## NiPtHf2Si2 (P21/m)
GGA-PBE results
energy of formation: -1.01 eV per atom

## ordered NbMoSe3.5Te0.5 (Pm)
PET-OMAD-S (machine-learned potential) results
remark: doubtful: it includes the strain energy of another functional's geometry
energy of formation: -0.73 eV per atom

## HfSnC2 (P3m1)
PET-OMat-S (machine-learned potential) results
energy of formation: 0.18 eV per atom

## WNb3O8 (Cmmm)
r²SCAN results
energy of formation: -2.60 eV per atom

## ordered Hf0.5Ti0.5Se2 (Pc)
LAK results
remark: doubtful: it includes the strain energy of another functional's geometry
energy of formation: -1.08 eV per atom

## ordered ZnSn0.5Ge0.5O3 (R3)
GGA-PBE results
remark: doubtful: it includes the strain energy of another functional's geometry
energy of formation: -1.48 eV per atom

## MgPb2Zn3S6 (P4/mmm)
GGA-PBE results
energy of formation: -0.51 eV per atom

## NiFe4 (Fmmm)
MACE-MPA-0 (machine-learned potential) results
energy of formation: 0.01 eV per atom

## SrIn2TiO6 (R32)
BLYP results
energy of formation: -2.14 eV per atom

## ordered W0.75Mo0.25O3 (P4)
GGA-PBE results
energy of formation: -2.10 eV per atom

## Al4PtCoNi2 (P4/mmm)
GGA-PBEsol results
energy of formation: -0.72 eV per atom

## ReSSe (P3m1)
rVV10 results
remark: doubtful: it includes the strain energy of another functional's geometry
energy of formation: -0.17 eV per atom

## RuPbO3 (Pm-3m)
GGA-PBEsol results
remark: doubtful
energy of formation: -0.97 eV per atom

## SiPS3 (Pc)
r²SCAN results
remark: doubtful: it includes the strain energy of another functional's geometry
energy of formation: -0.21 eV per atom

## W3Al (R-3m)
GGA-PBEsol results
energy of formation: 0.18 eV per atom

## In4Cu3Au (P3m1)
vdW-DF-C09 results
remark: doubtful: it includes the strain energy of another functional's geometry
energy of formation: 0.19 eV per atom

## antifluorite Mg2Sn (Fm-3m)
PW91 results
energy of formation: -0.22 eV per atom
measured: formation enthalpy = -18.3 kcal/mol (298 K)

## SnSrO3 (P63/mmc)
GGA-PBEsol results
energy of formation: -2.03 eV per atom

## MoNbTi2O8 (Pm)
GGA-PBE results
energy of formation: -2.62 eV per atom

## ordered Mg0.5Zn0.5S0.5Se0.5 (P3m1)
r²SCAN results
energy of formation: -1.22 eV per atom

## WSbI (P-6m2)
GGA-PBEsol results
remark: doubtful: it includes the strain energy of another functional's geometry
energy of formation: 0.39 eV per atom

## Sr2ZrTiO6 (P4/mmm)
GGA-PBEsol results
energy of formation: -3.27 eV per atom

## L21 FeRu2Si
r²SCAN results
energy of formation: -0.45 eV per atom

## PtIrMo6 (Pm-3)
GGA-PBE results
remark: doubtful: it includes the strain energy of another functional's geometry
energy of formation: -0.08 eV per atom